GdLuSb2 (space group #166) by DFT-HSE06 -> calculated electronic band gap 0.00 eV
La8CuGa2 (space group #12) by DFT-r2SCAN -> Ga 4s PDOS per atom integrated over occupied states 1.2, barycentre of the filled part of the Ga 4s band referenced to the Fermi energy -5.87 eV, Ga 4p PDOS per atom integrated over occupied states 2.1, barycentre of the filled part of the Ga 4p band referenced to the Fermi energy -1.40 eV